Relaxed structures from a DFT study of SiH3 adsorbed on Si-terminated tetragonal WSi2(112) precovered with 9.6 CO per nm²

They can include metastable forms and reference structures, such as a clean host or a free molecule. Learned potentials proposed many of the starting structures, and made any amorphous part.

A slab (C12H3O12Si61W24), relaxed in rev-vdW-DF2 with the first 48 atoms held:
112
Lattice="12.8777 0 0 -3.2607 9.6582 0 0 0 25" pbc="T T F"
Si 3.079 3.092 6
Si 9.518 3.092 6
Si -0.154 6.311 6
Si 6.285 6.311 6
Si 3.051 9.531 6
Si 9.49 9.531 6
Si 5.51 2.3 6.67
Si 11.949 2.3 6.67
Si 2.276 5.519 6.67
Si 8.715 5.519 6.67
Si -0.957 8.739 6.67
Si 5.482 8.739 6.67
W 1.479 1.485 7.322
W 7.918 1.485 7.322
W 4.685 4.705 7.322
W 11.124 4.705 7.322
W 1.451 7.924 7.322
W 7.89 7.924 7.322
Si 3.887 0.671 7.973
Si 10.326 0.671 7.973
Si 0.654 3.89 7.973
Si 7.093 3.89 7.973
Si 3.86 7.109 7.973
Si 10.299 7.109 7.973
Si 3.085 3.098 8.643
Si 9.524 3.098 8.643
Si -0.148 6.317 8.643
Si 6.29 6.317 8.643
Si 3.057 9.537 8.643
Si 9.496 9.537 8.643
W 5.493 2.283 9.294
W 11.932 2.283 9.294
W 2.26 5.503 9.294
W 8.699 5.503 9.294
W -0.973 8.722 9.294
W 5.465 8.722 9.294
Si 1.462 1.468 9.946
Si 7.901 1.468 9.946
Si 4.668 4.688 9.946
Si 11.107 4.688 9.946
Si 1.435 7.907 9.946
Si 7.874 7.907 9.946
Si 3.893 0.676 10.616
Si 10.332 0.676 10.616
Si 0.66 3.896 10.616
Si 7.099 3.896 10.616
Si 3.866 7.115 10.616
Si 10.304 7.115 10.616
W 9.48 9.524 11.245
W 3.072 3.1 11.331
W 9.52 3.05 11.307
W -0.164 6.303 11.326
W 6.293 6.311 11.31
W 3.029 9.534 11.329
Si 5.489 2.285 11.927
Si 11.956 2.269 11.924
Si 8.779 5.443 11.862
Si 2.287 5.506 11.917
Si -1.019 8.745 11.917
Si 5.428 8.73 11.932
Si 7.91 8.065 12.461
Si 7.933 1.441 12.714
Si 11.113 4.712 12.698
Si 1.427 7.959 12.654
Si 4.755 4.809 12.762
Si 1.318 1.359 12.899
W 7.158 3.852 13.246
W 3.822 0.701 13.312
W 10.365 0.7 13.326
W 10.258 7.115 13.274
W 3.864 7.17 13.312
W 0.683 3.903 13.389
Si 3.096 3.201 13.803
Si 9.574 3.152 13.835
Si 7.463 6.215 13.821
Si 6.195 0.149 13.912
Si -0.252 6.279 13.868
Si 9.515 9.406 14.176
Si 6.071 8.058 14.433
Si 12.074 2.162 14.647
Si 2.032 5.92 14.552
Si -0.819 8.526 14.601
Si 5.351 2.866 14.654
C 3.45 8.268 15.053
C 9.665 0.796 15.212
C 3.379 1.069 15.233
C 7.693 3.886 15.188
C 9.703 6.731 15.181
C 0.884 3.67 15.39
C 10.893 3.424 15.508
Si 4.669 5.887 15.451
C 6.189 1.432 15.675
C -0.228 0.703 15.905
C 5.032 4.056 16.184
O 3.352 8.303 16.25
O 9.313 0.925 16.317
O 7.925 3.951 16.332
C 2.883 5.771 16.335
O 9.431 6.63 16.307
C 5.928 7.258 16.254
O 3.127 1.323 16.351
O 0.974 3.554 16.546
O 10.736 4.051 16.492
O 6.349 1.117 16.788
H -0.594 6.5 16.934
Si -0.476 7.99 16.904
O -0.15 0.575 17.083
H 0.924 8.399 17.199
O 6.397 7.396 17.333
O 5.025 3.851 17.358
O 2.555 5.617 17.467
H -1.459 8.634 17.813

A slab (C12H3O12Si61W24), relaxed in rev-vdW-DF2 with the first 48 atoms held:
112
Lattice="12.8777 0 0 -3.2607 9.6582 0 0 0 25" pbc="T T F"
Si 3.079 3.092 6
Si 9.518 3.092 6
Si -0.154 6.311 6
Si 6.285 6.311 6
Si 3.051 9.531 6
Si 9.49 9.531 6
Si 5.51 2.3 6.67
Si 11.949 2.3 6.67
Si 2.276 5.519 6.67
Si 8.715 5.519 6.67
Si -0.957 8.739 6.67
Si 5.482 8.739 6.67
W 1.479 1.485 7.322
W 7.918 1.485 7.322
W 4.685 4.705 7.322
W 11.124 4.705 7.322
W 1.451 7.924 7.322
W 7.89 7.924 7.322
Si 3.887 0.671 7.973
Si 10.326 0.671 7.973
Si 0.654 3.89 7.973
Si 7.093 3.89 7.973
Si 3.86 7.109 7.973
Si 10.299 7.109 7.973
Si 3.085 3.098 8.643
Si 9.524 3.098 8.643
Si -0.148 6.317 8.643
Si 6.29 6.317 8.643
Si 3.057 9.537 8.643
Si 9.496 9.537 8.643
W 5.493 2.283 9.294
W 11.932 2.283 9.294
W 2.26 5.503 9.294
W 8.699 5.503 9.294
W -0.973 8.722 9.294
W 5.465 8.722 9.294
Si 1.462 1.468 9.946
Si 7.901 1.468 9.946
Si 4.668 4.688 9.946
Si 11.107 4.688 9.946
Si 1.435 7.907 9.946
Si 7.874 7.907 9.946
Si 3.893 0.676 10.616
Si 10.332 0.676 10.616
Si 0.66 3.896 10.616
Si 7.099 3.896 10.616
Si 3.866 7.115 10.616
Si 10.304 7.115 10.616
W 3.062 3.129 11.308
W 9.493 3.071 11.325
W 6.298 6.297 11.32
W 3.076 9.508 11.317
W 9.483 9.533 11.265
W -0.172 6.292 11.356
Si 8.788 5.45 11.838
Si 5.49 2.284 11.909
Si 11.946 2.279 11.928
Si 2.243 5.505 11.947
Si -0.994 8.735 11.91
Si 5.436 8.727 11.933
Si 7.89 8.094 12.451
Si 4.683 4.719 12.63
Si 1.406 7.926 12.634
Si 7.912 1.457 12.688
Si 11.094 4.698 12.74
Si 1.409 1.391 12.851
W 3.914 0.692 13.116
W 10.362 0.721 13.312
W 10.26 7.148 13.298
W 0.664 3.883 13.359
W 7.044 3.862 13.404
W 3.904 7.109 13.35
Si 3.08 3.06 13.836
Si 9.497 3.136 13.877
Si 7.709 6.241 13.851
Si -0.309 6.333 13.921
Si 2.903 9.474 13.873
Si 9.435 9.42 14.179
Si 6.128 8.008 14.423
Si -1.009 9.088 14.545
Si 12.017 2.208 14.642
Si 5.371 2.285 14.588
Si 2.412 5.48 14.641
Si 5.299 5.489 14.983
C 9.783 0.722 15.245
C 3.529 7.715 15.236
C 9.947 6.808 15.273
C 0.784 3.704 15.373
C 7.566 3.778 15.35
C 6.517 0.981 15.464
C 10.78 3.421 15.508
C 0.943 6.421 15.49
C 12.541 0.716 15.91
C 3.63 5.084 16.106
C 6.206 7.006 16.12
O 9.568 0.794 16.387
C 4.929 2.875 16.369
O 9.773 6.708 16.414
O 3.389 7.886 16.386
O 0.877 3.614 16.534
O 7.789 3.767 16.493
O 10.638 4.02 16.516
O 6.912 0.774 16.567
O 0.643 6.689 16.617
Si -0.587 9.428 16.858
H 2.365 1.229 16.98
H 0.888 9.271 16.99
O 12.528 0.594 17.092
O 6.646 7.031 17.22
O 3.451 5.043 17.285
O 4.907 2.765 17.509
H -1.357 8.616 17.834

A slab (C12H3O12Si61W24), relaxed in rev-vdW-DF2 with the first 48 atoms held:
112
Lattice="12.8777 0 0 -3.2607 9.6582 0 0 0 25" pbc="T T F"
Si 3.079 3.092 6
Si 9.518 3.092 6
Si -0.154 6.311 6
Si 6.285 6.311 6
Si 3.051 9.531 6
Si 9.49 9.531 6
Si 5.51 2.3 6.67
Si 11.949 2.3 6.67
Si 2.276 5.519 6.67
Si 8.715 5.519 6.67
Si -0.957 8.739 6.67
Si 5.482 8.739 6.67
W 1.479 1.485 7.322
W 7.918 1.485 7.322
W 4.685 4.705 7.322
W 11.124 4.705 7.322
W 1.451 7.924 7.322
W 7.89 7.924 7.322
Si 3.887 0.671 7.973
Si 10.326 0.671 7.973
Si 0.654 3.89 7.973
Si 7.093 3.89 7.973
Si 3.86 7.109 7.973
Si 10.299 7.109 7.973
Si 3.085 3.098 8.643
Si 9.524 3.098 8.643
Si -0.148 6.317 8.643
Si 6.29 6.317 8.643
Si 3.057 9.537 8.643
Si 9.496 9.537 8.643
W 5.493 2.283 9.294
W 11.932 2.283 9.294
W 2.26 5.503 9.294
W 8.699 5.503 9.294
W -0.973 8.722 9.294
W 5.465 8.722 9.294
Si 1.462 1.468 9.946
Si 7.901 1.468 9.946
Si 4.668 4.688 9.946
Si 11.107 4.688 9.946
Si 1.435 7.907 9.946
Si 7.874 7.907 9.946
Si 3.893 0.676 10.616
Si 10.332 0.676 10.616
Si 0.66 3.896 10.616
Si 7.099 3.896 10.616
Si 3.866 7.115 10.616
Si 10.304 7.115 10.616
W 9.486 9.536 11.237
W 3.072 3.093 11.337
W 9.5 3.058 11.328
W -0.162 6.302 11.332
W 6.294 6.308 11.297
W 3.033 9.526 11.335
Si 8.788 5.434 11.817
Si 5.489 2.267 11.936
Si 11.951 2.279 11.922
Si 2.265 5.515 11.922
Si -1.01 8.743 11.862
Si 5.428 8.744 11.926
Si 7.893 8.109 12.429
Si 4.707 4.758 12.598
Si 7.908 1.458 12.748
Si 11.128 4.713 12.74
Si 1.454 7.909 12.694
Si 1.329 1.366 12.886
W 10.354 0.724 13.326
W 10.218 7.111 13.283
W 3.858 0.663 13.369
W 0.695 3.898 13.39
W 7.072 3.889 13.359
W 3.921 7.153 13.357
Si 3.11 3.179 13.817
Si 7.686 6.259 13.798
Si 9.571 3.188 13.872
Si -0.21 6.309 13.903
Si 3.004 9.618 13.938
Si 9.491 9.395 14.212
Si 6.181 8.043 14.398
Si -0.933 8.608 14.46
Si 12.086 2.169 14.628
Si 2.018 5.927 14.636
Si 5.38 2.593 14.711
Si 5.271 5.52 14.905
C 9.682 0.773 15.221
C 9.794 6.545 15.156
C 3.759 7.9 15.226
C 3.526 0.979 15.327
C 1.108 3.52 15.325
C 7.661 3.777 15.286
C 10.947 3.343 15.648
C 6.279 1.203 15.709
C 12.613 0.707 15.923
C 4.783 3.941 16.033
C 6.219 6.974 16.081
O 9.355 0.856 16.337
O 9.593 6.292 16.278
C -1.124 8.383 16.283
O 7.873 3.766 16.433
O 3.743 8.073 16.393
O 3.34 1.15 16.471
O 1.323 3.272 16.453
O 10.763 3.828 16.696
O 6.478 0.908 16.827
Si 1.532 6.245 16.953
O 12.648 0.608 17.106
H 0.196 5.604 17.136
H 1.373 7.713 17.142
O 4.423 3.882 17.171
O 6.699 6.957 17.162
O -1.352 8.263 17.402
H 2.566 5.684 17.862

A slab (C12O12Si60W24), relaxed in rev-vdW-DF2 with the first 48 atoms held:
108
Lattice="12.8777 0 0 -3.2607 9.6582 0 0 0 25" pbc="T T F"
Si 3.079 3.092 6
Si 9.518 3.092 6
Si -0.154 6.311 6
Si 6.285 6.311 6
Si 3.051 9.531 6
Si 9.49 9.531 6
Si 5.51 2.3 6.67
Si 11.949 2.3 6.67
Si 2.276 5.519 6.67
Si 8.715 5.519 6.67
Si -0.957 8.739 6.67
Si 5.482 8.739 6.67
W 1.479 1.485 7.322
W 7.918 1.485 7.322
W 4.685 4.705 7.322
W 11.124 4.705 7.322
W 1.451 7.924 7.322
W 7.89 7.924 7.322
Si 3.887 0.671 7.973
Si 10.326 0.671 7.973
Si 0.654 3.89 7.973
Si 7.093 3.89 7.973
Si 3.86 7.109 7.973
Si 10.299 7.109 7.973
Si 3.085 3.098 8.643
Si 9.524 3.098 8.643
Si -0.148 6.317 8.643
Si 6.29 6.317 8.643
Si 3.057 9.537 8.643
Si 9.496 9.537 8.643
W 5.493 2.283 9.294
W 11.932 2.283 9.294
W 2.26 5.503 9.294
W 8.699 5.503 9.294
W -0.973 8.722 9.294
W 5.465 8.722 9.294
Si 1.462 1.468 9.946
Si 7.901 1.468 9.946
Si 4.668 4.688 9.946
Si 11.107 4.688 9.946
Si 1.435 7.907 9.946
Si 7.874 7.907 9.946
Si 3.893 0.676 10.616
Si 10.332 0.676 10.616
Si 0.66 3.896 10.616
Si 7.099 3.896 10.616
Si 3.866 7.115 10.616
Si 10.304 7.115 10.616
W 9.482 9.53 11.248
W 3.072 3.094 11.324
W 9.516 3.058 11.313
W 6.302 6.31 11.312
W 3.021 9.545 11.316
W -0.163 6.303 11.362
Si 5.487 2.297 11.918
Si 11.941 2.273 11.936
Si 8.782 5.439 11.852
Si -1.018 8.738 11.869
Si 5.434 8.742 11.938
Si 2.289 5.499 11.956
Si 7.89 8.083 12.453
Si 1.426 7.957 12.639
Si 7.937 1.454 12.721
Si 11.112 4.728 12.749
Si 4.754 4.817 12.774
Si 1.317 1.382 12.877
W 3.85 7.212 13.227
W 3.833 0.692 13.334
W 10.356 0.703 13.328
W 7.139 3.855 13.27
W 10.214 7.122 13.295
W 0.668 3.893 13.39
Si 3.067 3.189 13.805
Si 7.515 6.234 13.817
Si 6.217 0.133 13.887
Si 9.545 3.15 13.856
Si -0.186 6.326 13.949
Si 9.448 9.396 14.192
Si 5.98 7.933 14.491
Si -0.976 8.664 14.451
Si 2.109 5.848 14.588
Si 12.064 2.166 14.671
Si 5.359 2.766 14.659
C 3.291 8.15 14.984
C 9.707 0.708 15.238
C 7.584 3.963 15.233
C 9.742 6.705 15.206
C 3.458 1.014 15.29
Si 4.357 5.697 15.298
C 0.833 3.766 15.397
C 10.852 3.387 15.556
C 6.278 1.374 15.652
C -0.152 0.717 15.903
C 4.808 3.939 16.146
C -0.579 8.034 16.142
O 3.052 8.123 16.162
O 9.512 6.576 16.341
C 5.584 7.098 16.295
O 9.402 0.814 16.359
O 3.253 1.221 16.424
O 7.79 4.044 16.379
O 0.942 3.734 16.559
O 10.659 3.96 16.564
O 6.525 1.053 16.75
O 0.118 0.604 17.055
O -0.408 7.742 17.243
O 4.706 3.75 17.319
O 5.968 7.134 17.407
